4H-SiC (P63mc), Ge on Si's site next to Sc on Si's site; DFT-HSE06 (remark: shallow levels aren't counted); max. stable charge state: 0 e; minimum stable defect charge q: -1 e